Simulation summary

| Formula | System | Method | Remark | Relative enthalpy ΔH at 298 K (isolated reactants taken as zero) [kJ/mol] |
|---|---|---|---|---|
| the reactant complex of the gas-phase protolysis MoH2Cp2 + CH3OH → MoH2(CH3O)Cp + CpH | singlet | PW6B95-D3(BJ)//ωB97X-D3(BJ) | not checked against measurements | -27.1 |